{"formula": "ZB GaAs", "case": "V_Ga–O_As center, charge -1, spin 1/2, about Cs symmetry, nucleus: As with 4 Ga at 2.45 to 2.50 Å, 4.17 Å from the atom with the most spin, mean of 2 alike", "xc": "PBEsol on HSE06 geometries", "quadrupole coupling constant e²qQ/h of ⁷⁵As [MHz]": 13.0, "net spin within the atom's Voronoi cell [electrons]": 0.036}